First-principles data

Si (Fd-3m), carbon on the silicon site at the undissociated screw dislocation, Burgers vector 1/2⟨110⟩, line along ⟨110⟩, core structure: glide set, reconstructed with a double period, one defect per 15.4 Å of line by r2SCAN (remark: this method missed its lab check) → binding energy to the dislocation (positive if they attract, charge 0) 0.28 eV
GaAs (F-43m), carbon on the gallium site at the undissociated screw dislocation, Burgers vector 1/2⟨110⟩, line along ⟨110⟩, core structure: glide set, reconstructed with a double period, one defect per 16.0 Å of line by dielectric-dependent r²SCAN hybrid on r²SCAN geometries (remark: the same calculation in r2SCAN missed its lab check in Si) → binding energy to the dislocation (positive if they attract, charge +1) 1.17 eV
SiC (P63mc), gallium replacing silicon at the carbon-core 90° Shockley partial basal dislocation, 4H polytype, Burgers vector 1/3⟨1-100⟩, line along ⟨11-20⟩, glide plane (0001), core structure: glide set, with the double-period reconstruction, one defect per 12.3 Å of line by HSE06 on r²SCAN geometries (remark: the same calculation in r2SCAN missed its lab check in Si) → binding energy to the dislocation (positive if they attract, Fermi level 0.49 eV above the valence band) 0.64 eV, binding energy to the dislocation (positive if they attract, Fermi level 2.91 eV above the valence band) 0.51 eV
GaN (P63mc), P substituting for N at a c-type threading screw dislocation (TSD), screw dislocation, b = [0001], line parallel to b, lowest-energy core configuration found, 1 defect per 10.4 Å of dislocation length by HSE06 on r²SCAN geometries (remark: the same calculation in r2SCAN missed its lab check in Si; the core shifts or is rebuilt, so it depends on the defects' spacing) → binding energy to the dislocation (positive if they attract, Fermi level 1.36 eV above the valence band) 4.01 eV, binding energy to the dislocation (positive if they attract, Fermi level 3.07 eV above the valence band) 3.11 eV
W (Im-3m), B_i at the ⟨100⟩ edge dislocation, b = ⟨100⟩, line direction ⟨011⟩, slip plane (011), defect spacing of 8.9 Å along the line by PBEsol (remark: the same calculation in r2SCAN missed its lab check) → binding energy to the dislocation (positive if they attract) 3.90 eV
Mo (Im-3m), manganese replacing molybdenum at the pure screw (1/2)⟨111⟩ dislocation, slip vector 1/2⟨111⟩, line sense along ⟨111⟩, one defect per 8.1 Å of dislocation length by r²SCAN on PBEsol geometries (remark: this method missed its lab check in other metals) → binding energy to the dislocation (positive if they attract) 0.37 eV